DFT results

At the r2SCAN+D3(BJ)-ATM level, In substituting for Si in Hf2ZrSiC4 (P3m1) (1 in 4) shows a ΔE_sub of 1.5 eV.
According to HSE06+D3, an ultrathin sheet of Sb2AsS2 (C2/m) (layer count 2) has a calculated minimum direct band gap of 1.469 eV.
At the MACE-MPA-0 (machine-learned potential) level, W substituting for Si (site 1 of 5) in SiC (P3m1) (1 in 20) shows a ΔE_sub of 3.3 eV.
According to MS0, Sn2Zn2SrBa (P-3m1) has a mean density of states in a window of roughly ±0.4 eV centred on EF of 0.305 states/eV per atom.
According to PBEsol+SOC, InSiTe3 (P-31m) has a calculated largest Eg near the Fermi energy of 0.243 eV and a calculated gap between the highest occupied and lowest unoccupied levels of 0.243 eV.
According to vdW-DF2, the (11-20) surface of BeCd2ZnS4 (R3m) (3.8 Å film) has a conduction band minimum below the vacuum level of 4.2 eV.
At the hybrid DFT (HSE06) level, a Ni3Co2Fe3(110) slab (P4mm) (thickness t = 6.9 Å) shows a magnetic moment of 2.0 μB per atom.
According to DFT (PBEsol), Al3NiPt2Zr2Hf (Amm2) has a V/N of 17 Å³ per atom.
At the hybrid DFT (HSE06) level, substitutional Bi on the Pb site (Bi_Pb) (site 1 of 4) in Pb7S6Te (R-3m) (14.3% Bi doping) shows a calculated largest Eg near the Fermi energy of 0.560 eV and a calculated gap between the highest occupied and lowest unoccupied levels of 0.000 eV.
According to hybrid DFT (HSE06), a Ni2PdCo(100) slab (I-4m2) (thickness t = 5.4 Å) has a WF of 4.3 eV.
At the DFT (PBEsol) level, a Ga5PAs2Sb2(100) slab (I-4m2) (thickness t = 4.1 Å) shows an ionization potential (IP) of 4.8 eV.
At the mBEEF level, Zn2HgMg3Te6 (P3m1) shows a calculated largest Eg near the Fermi energy of 1.017 eV and a calculated gap between the highest occupied and lowest unoccupied levels of 1.017 eV.